- Zr3SnO8 in P1, (11-1) surface: r2SCAN surface energy σ 1.3 J/m²
- Co2Mn3 in P4_132, cubic: r2SCAN mass density 7.25 g/cm³, energy relative to the most stable decomposition products 178 meV per atom, E_coh per atom 3.86 eV atom⁻¹, N(E_F) 0.56 per eV per atom
- spinel ZnGa2O4 in Fd-3m: the RPA on formation and cohesion (on r2SCAN's orbitals) atomisation energy per atom within the random phase approximation (RPA) 4.42 eV atom⁻¹, RPA-calculated E_form -2.08 eV atom⁻¹
- NaCaBe2B2O6F in Cc, monoclinic: r2SCAN bulk modulus K 80 GPa
- SnBe2SiP4 in I-4, tetragonal: HSE06 net spin moment 0.0 μ_B/atom
- orthorhombic PtSi: HSE06 bulk modulus K at the HSE06 level 197 GPa, shear modulus (HSE06) 80.3 GPa, Young's modulus calculated with HSE06 212 GPa
- MgC2 in P4_2/mnm, tetragonal: r2SCAN mass density 2.10 g/cm³, energy relative to the most stable decomposition products 310 meV per atom, E_coh per atom 5.34 eV atom⁻¹; vs experiment: density 2.073 g/cm³ (X-ray)
- Rb3DyO3 in C2/m: HSE06 under pressure (with r2SCAN+rVV10's cells and pressures) (remark: 4f levels left out) volume deformation potential a_V of the smallest direct HSE06 gap -1.72 eV
- half-Heusler PtTiGe, (111) face: r2SCAN surface energy σ 1.8 J/m²
- Ga4Ag8Sr in I4/mmm, tetragonal: r2SCAN rigidity modulus 20 GPa, Young's modulus 56 GPa
- Cd2Li2O3 in R-3m, rhombohedral: r2SCAN mass density 6.21 g/cm³, energy relative to the most stable decomposition products 0 meV per atom, E_coh per atom 3.54 eV atom⁻¹
- spinel Ni2GeO4: G0W0@HSE06 smallest same-spin direct gap from G0W0 on top of HSE06 4.78 eV, spin splitting of the conduction band edge (HSE06+G0W0) 0.00 eV, E_g (G0W0/HSE06) 4.78 eV, VBM exchange splitting ΔE_ex (G₀W₀/HSE06) 0.00 eV